DFT results

## Mn3Fe9NiPt2 [Cm]
DFT-HSE06 results
total magnetic moment per atom: 2.57 Bohr magnetons per atom

## monoclinic BiCrS2 [#12]
DFT-r2SCAN results
total magnetic moment per atom: 0.00 Bohr magnetons per atom

## tetragonal Co4Fe3Ni5 [#123]
DFT-PBEsol results
total magnetic moment per atom: 1.44 Bohr magnetons per atom

## tetragonal Co4Ga3Pb [#123]
WC results
total magnetic moment per atom: 0.10 Bohr magnetons per atom